crystal & system & theory & remark & result \\
\hline
CH3C(CH)CH adsorbed on Mo(321) & - & RPBE//rev-vdW-DF2 & the same calculation in rev-vdW-DF2 missed its lab check & formation energy relative to CH4(g) and H2(g) 3.38 eV \\
CCHCHC(CH)CHC adsorbed on Ru(0001) & - & optB88-vdW//rev-vdW-DF2 & the same calculation in rev-vdW-DF2 missed its lab check & formation energy relative to CH4(g) and H2(g) 6.45 eV \\
F interstitial in amorphous InGaZnO4 & at a site where it rests at charge -1 as a fluoride ion, with F bonded to Ga at 1.93 Å, Zn at 2.01 Å, Zn at 2.29 Å, Fermi level at the conduction band minimum, against ½F2 & HSE06 & a learned potential made the glass; not checked against measurements; one site in one model & energy required to form the defect in charge state -1 -3.49 eV \\